First-principles data

compound; symmetry; case; method; remark; result
gallium arsenide; F-43m; ordered substitutional alloy with Te occupying 1/8 of the As sites, neutral Ga8As7Te cell of symmetry F-43m, in tension along [111], other stresses relaxed; r2SCAN meta-GGA; -; "transverse strain along [1-10] at 1% tensile strain -0.4 %; transverse strain along [1-10] at 2.5% tensile strain -0.7 %; transverse strain along [1-10] at 5% tensile strain -1.2 %; transverse strain along [1-10] at 7.5% tensile strain -1.5 %; transverse strain along [1-10] at 10% tensile strain -1.8 %; transverse strain along [1-10] at 12.5% tensile strain -2.1 %"
niobium; Im-3m; Os substitutional (Os_Nb); r2SCAN meta-GGA; -; "net Bader charge of osmium -1.87 e; local magnetic moment on Os 0 μ_B; trace of the relaxation volume tensor -5.3 Å3; shortest Os-Nb interatomic distance 2.80 Å"
a-In–Ga–Zn–O with cation ratio In:Ga:Zn = 1:3:2; -; O atom (neighbours Ga at 1.82 Å (which has 4 O), Ga at 1.88 Å (4 O), In at 2.11 Å (5 O)), defect-free, quenched sample 6, 1 eV broadening, energy scale calibrated to ZnO's measured peak; r2SCAN with a full core hole; "not checked against measurements; a learned potential made the glass"; "σ_peak (O K-edge absorption, 1st of 4 peaks) 1.10 Mb; maximum cross-section σ_max of O K-edge absorption peak 2 of 4 0.82 Mb; maximum cross-section of the 3rd of 4 peaks in the O K-edge absorption spectrum 0.61 Mb; cross section at the 4th of 4 maxima in the O K-edge XANES 0.37 Mb"
N vacancy near the Si3N4/GaN interface, polar faces of GaN; -; 3.9 Å into the GaN from interface 1, the Ga face, (0001), of GaN against Si3N4; HISS; "one site in one model; shallow levels aren't counted"; "thermodynamically stable charge state for EF at the GaN valence band maximum 3 e; equilibrium charge state with EF at the conduction band edge of GaN -1 e"
a-In–Ga–Zn–O with cation ratio In:Ga:Zn = 2:1:2; -; In atom (bonded to 6 O at 2.05 to 2.42 Å), defect-free, quenched sample 7; r2SCAN meta-GGA; "such values missed their lab check, which had only other elements; a learned potential made the glass"; "C_Q(¹¹⁵In) -162 MHz; asymmetry ηQ of the quadrupole coupling tensor 0.26"
Al substituting for Si near the SiO2/Al0.25Ga0.75N interfaces on both polar faces; -; 1.7 Å into the amorphous SiO2 from interface 1, the metal face, (0001), of Al0.25Ga0.75N against SiO2, at a site bonded to 4 O; HSE06 hybrid DFT; "one site in one model; shallow levels aren't counted"; "thermodynamically stable charge state for EF at the Al0.25Ga0.75N valence band maximum 1 e; equilibrium charge state with EF at the conduction band edge of Al0.25Ga0.75N -1 e"
zinc-blende ZnS(110) at one H2S per top Zn, of which 1/3 have split into SH and H; -; "surface S atom (bonded to Zn, and to W of the adsorbate; accepting 2 H bonds from S; 0.2 Å below the adsorbate-free surface's top heavy atom) beside the adsorbed product of the step S-H* + WF6 → S-WF5* + HF, coverage 0.82 per nm²"; HSE06 ΔSCF on r2SCAN+rVV10 geometries; "its lab check passed, but had no case like this; the surface is metastable, as it has a lower form; the product may have lower forms; less sure, as electrons probably drifted into a level that the hole pulls down"; "S 2p3/2 binding energy (referenced to the vacuum level of the adsorbate-free surface, calibrated to one measured line) 166.75 eV; EB(S 2p3/2) − EB(substrate S 2p3/2) 0.39 eV"
inward diffusion of H at the Si-terminated TaSi2(10-12) surface; -; the most weakly bound atom of an adsorbed layer of 9.8 H atoms/nm² (10 per cell), with the others left on the surface, from its most stable site up to 2.15 Å deep to that 2.15 to 4.3 Å deep; rev-vdW-DF2; "not checked against measurements; metastable, as a structure with another adatom moved lies lower; the saddle leads to a state with another adatom moved; not the effective barrier, as the route passes a lower minimum that would trap the atom"; energy of the saddle point relative to the starting site, without zero-point energy 0.48 eV
wurtzite zinc oxide; -; vanadium-on-Zn substitution, net spin 0 μB at charge +3 and 1 μB at charge +2; r2SCAN meta-GGA; this method missed its lab check; "(+3/+2) CTL above the VBM 0.22 eV; (+3/+2) CTL below the CBM 1.04 eV"
P-4m2 Si3Ge with 1.9×10²⁰ As atoms/cm³ occupying 0.521% of the Si positions; -; ordered alloy, periodic array of neutral dopants, site beside 2 Si and 2 Ge, at the undoped r2SCAN lattice, site symmetry mm2, no spin-orbit coupling; LAK on r2SCAN geometries; "the same calculation in HSE06 missed its lab check; another form is close in energy, and other methods may prefer it; the sampled k-points may miss some valleys"; "EF − E_VBM 1.113 eV; electron optical effective mass 0.458 m₀; Drude plasma frequency 0.753 eV"
wurtzite aluminum nitride; -; complex of a B-on-Al substitution and a Sc-on-Al substitution (B_Al–Sc_Al), charge 0, atom: N with 1 B at 1.62 Å, 2 Al at 1.91 to 1.92 Å and 1 Sc at 2.08 Å, 1.6 Å from the defect; r2SCAN meta-GGA; -; "ground-state partial charge on nitrogen from Bader analysis -2.20 e; shift in the QTAIM atomic charge of N from its value in the defect-free crystal 0.20 e"
clean Ge(100)-p(2×2) with buckled dimers; -; N atom (bonded to H, N and C) of intact adsorbed benzotriazole, coverage 0.78 per nm²; r2SCAN ΔSCF on r2SCAN+rVV10 geometries; not checked against measurements; initial-state part of the N 1s shift (relative to N bonded to H, C and N in gaseous benzotriazole) 1.69 eV
amorphous oxide of Ga and Zn in the atomic ratio 1:1; -; "Zn atom (bonded to 3 O and 1 H; to 4 O without the defect; 1.75 Å from the defect) at interstitial H (charge -1; as H on metal; nearest metals Ga at 1.6 Å, Zn at 1.7 Å, Zn at 2.7 Å, Ga at 2.7 Å and Ga at 3.2 Å)"; LAK on r2SCAN geometries; "such values missed their lab check; a learned potential made the glass; usually not the lowest form at this charge; includes a lasting rearrangement of the glass"; C_Q (e²qQ/h) of ⁶⁷Zn 33.2 MHz
hexagonal gallium nitride; -; complex of a B-on-Ga substitution and a Mn-on-Ga substitution (B_Ga–Mn_Ga), charge +1, spin 3/2, about C1 symmetry, nucleus: N with 1 Mn at 1.88 Å and 3 Ga at 2.00 to 2.01 Å, 1.88 Å from the atom with the most spin; DD-PBE0 on HSE06 geometries; -; "isotropic part of the nitrogen-14 hyperfine tensor -3.21 MHz; ¹⁴N anisotropic hyperfine constant b (A∥ = a + 2b) -2.19 MHz; quadrupolar coupling constant CQ for nitrogen-14 1.35 MHz; Voronoi spin population of the atom -0.073 electrons"
Co; P63/mmc; cleavage through a sheet of Pt on Co sites in the (0001) plane, 4.78 Pt per nm² or 1 per 4 primitive cells of the plane, neutral cell, cut between atomic planes 1.98 Å apart; DFT (PBEsol); -; "rigid decohesion energy at an opening of 2.2 Å 4.433 J/m²; ideal work of separation (rigid, fully separated) 4.730 J/m²"
diamond cubic silicon; -; complex of a Sb substitutional and a Zn substitutional (Sb_Si–Zn_Si), net spin 1 μB at charge 0 and 0 μB at charge -1; HSE06 hybrid DFT; such values missed their lab check; "reorganization energy in charge state 0, from the optimized geometry of charge state -1 0.09 eV; Huang-Rhys parameter for charge state 0, from the relaxed geometry of charge state -1 4.1; effective vibrational energy ħΩ of the charge 0 state along the 0/-1 configuration coordinate 22 meV; reorganization energy in charge state -1, from the optimized geometry of charge state 0 0.14 eV; Huang-Rhys parameter for charge state -1, from the relaxed geometry of charge state 0 5.3; effective vibrational energy ħΩ of the charge -1 state along the 0/-1 configuration coordinate 26 meV"
HF/H3O⁺ etching of the Si–O bond of SiF2–O in the cyclic cluster SiF2O(SiH2O) modelling strained SiO2, in aqueous solution; -; 3 further explicit waters, etchant at 1 mol/L, its parts already together, associative path; ωB97M-V/C-PCM//B3LYP-D4; "this method missed its lab check; the change with temperature is unreliable; rough, as its top isn't a saddle"; log10 of the pseudo-first-order Eyring rate constant per bond in s⁻¹ at 80 °C and 1 mol/L preassociated etchant 5.8
zinc-blende ZnSe; -; complex of a Cl-on-Se substitution and a H interstitial defect (Cl_Se–H_i), charge 0, C2v symmetry, local vibrational mode: the 2nd highest of 4, a bend or wag of H across its bonds to Zn and Zn; HSE06 at r2SCAN's lattice; -; harmonic frequency calculated in the 64-atom host supercell with one k-point 785 cm-1
the aqueous cleavage of the Si-O bond of SiF3-OSi(OH)3 (a cluster model of SiO2) by OH⁻; -; 1 further explicit water, etchant at 1 mol/L, associative path; PBE0-D3(BJ)/SMD//B3LYP-D4; "this method missed its lab check; with so few waters the barrier may be far off"; "effective activation Gibbs energy at 25 °C (maximum rise above the lowest preceding minimum, reactants included) 88.4 kJ mol⁻¹; log10 of the Eyring rate constant per bond (s⁻¹) at 25 °C and 1 M etchant -2.7"
a-In–Ga–Zn–O with cation ratio In:Ga:Zn = 5:1:6; -; "In atom (bonded to 5 O; 3.41 Å from the defect) at interstitial H (charge -1; as H on metal; nearest metals Zn at 1.6 Å, Zn at 1.9 Å, In at 2.0 Å, Zn at 2.2 Å and In at 3.4 Å)"; r2SCAN meta-GGA; "not checked against measurements; a learned potential made the glass; usually not the lowest form at this charge; without the cell's charged background, about 0.2 eV higher per unit of positive charge; with the core hole its sign may differ"; "initial-state ΔBE(In 1s) vs. the In mean in the defect-free film 0.17 eV; In 1s BE shift (initial state only, same atom, defective minus pristine) 0.11 eV"
4H-SiC; P63mc; vanadium (V, which isn't a vacancy) on Si's site next to interstitial C, 4H polytype, charge -1, on the Si site with 4 C at 1.88 to 1.89 Å and the C site with 4 Si at 1.89 Å; r2SCAN meta-GGA; such values missed their lab check; initial-state Si 2p BE shift vs. the perfect crystal (avg. of 3 atoms, 3.3 Å from defect center) -0.57 eV
the reaction SiCl2F2* → SiCl2F* + F* on Co/Si-terminated CoSi2(110); -; -; optB88-vdW//rev-vdW-DF2; "the same calculation in rev-vdW-DF2 missed its lab check; DFT didn't follow the whole path"; "Ea from the adsorbed reactant 0.93 eV; apparent activation barrier, referenced to the gas-phase reactant 0.49 eV"
HF-mediated Zr–O bond scission in the ZrO2 model cluster Zr(OH)3-OZr(OH)3 in water; -; 4 further explicit waters, etchant at 1 mol/L, an alternative to the lowest path found, a path on which the metal first binds the new group; ωB97M-V/C-PCM//B3LYP-D4; "this method missed its lab check; the metal has fewer neighbors than in many solids, so may react far more easily than its film; the metal may hold too few waters; ωB97M-V's barriers on metals are below measured ones; forms with a further bridge, which can be much lower, were left out"; effective activation Gibbs energy at 25 °C (maximum rise above the lowest preceding minimum, reactants included) 67.3 kJ mol⁻¹
a-In–Ga–Zn–O with cation ratio In:Ga:Zn = 10:1:1; -; "In atom (neighbours O at 2.10, 2.11, 2.23 and 2.51 Å; H at 1.79 Å; nearest metal In at 3.30 Å; 1.79 Å from the defect) at interstitial H (charge -1; as H on metal; nearest metals In at 1.8 Å, Ga at 2.3 Å, In at 2.9 Å, In at 2.9 Å and In at 3.7 Å)"; HSE06 on r2SCAN geometries; "such values missed their lab check, which had only other elements; a learned potential made the glass; usually not the lowest form at this charge"; "C_Q(¹¹⁵In) -363 MHz; asymmetry ηQ of the quadrupole coupling tensor 0.71"